{"formula": "wurtzite GaN", "sg": "P63mc", "case": "O on N's site next to a vacancy of Ga, charge +1, spin 3/2, about Cs symmetry, nucleus: Ga with 4 N at 1.93 to 1.94 Å, 1.93 Å from the atom with the most spin, mean of 2 alike, the lower in isotropic coupling's size of 2 such", "xc": "DD-PBE0 on HSE06 geometries", "remark": "a state with opposed spins is lower; the ground state is unsure; the isotropic part lacks core polarization", "isotropic ⁶⁹Ga hyperfine coupling a [MHz]": -34.1, "axial ⁶⁹Ga hyperfine coupling b (A∥ = a + 2b) [MHz]": -0.41}